Mn3TiN4 (Pm-3m), neutral N vacancy, N-rich by r2SCAN → E_f 0.84 eV
Ba3SiO (R-3c) by r2SCAN+rVV10 → ΔHf -1.44 eV atom⁻¹